Within r2SCAN+rVV10//rev-vdW-DF2, the reaction Ni(CH2CHCH2)(Cp)* → Ni(Cp)* + CH2CHCH2* on Ni/Si-terminated NiSi(111) precovered with 4.3 I per nm² (lateral cell area: 1.16 nm²) (remark: the same calculation in rev-vdW-DF2 missed its lab check on clean surfaces' barriers; the layer rearranges into a higher form than its reference, and a lower one may exist) is found to have an activation barrier from the adsorbed reactant of 1.04 eV.

Within rev-vdW-DF2, HI* dissociation into H* and I* on CO-covered Ru(0001) (CO coverage 9.8 nm⁻²) (lateral cell area: 1.02 nm²) (remark: this method missed its lab check on clean surfaces' barriers; the saddle is mainly another motion than the bond's breaking) is found to have an activation barrier from the adsorbed reactant of 0.04 eV and a reverse activation barrier from the separately adsorbed products of 1.72 eV.